DFT results

compound, space group, case, theory, remark, surface energy per unit area [J/m2]
strontium chromate (114) surface, "I41/a, tetragonal", no spin, r²SCAN, perhaps lowered by a distortion, 0.54
MgCdTe2 (100) surface, "P-4m2, tetragonal", -, r²SCAN, -, 0.33
Mn2FeGe, F-43m, (110) surface, r²SCAN, -, 1.49
V8Sn (210) surface, "I4/mmm, tetragonal", -, r2SCAN+rVV10, -, 2.55
Cd11In, I41/amd, (111) surface, r²SCAN, perhaps lowered by a distortion, 0.50
Fe12As5 (10-17) surface, "R32, rhombohedral", -, r2SCAN+rVV10, -, 1.51
orthorhombic YVO3 (100) surface, -, -, r²SCAN, -, 1.50
RuIr2Te6 (20-1) surface, "C2/m, monoclinic", -, r²SCAN, -, 0.75
FeIrO4 (110) surface, "I41md, tetragonal", -, r²SCAN, -, 1.61
Ga8BiAs7 (331) surface, "F-43m, cubic", -, r²SCAN, -, 0.78
Sc4MgIn3 (110) surface, "Pmma, orthorhombic", -, r²SCAN, -, 1.26
Ca9Sn3O2, P-3m1, (01-11) surface, r²SCAN, -, 0.89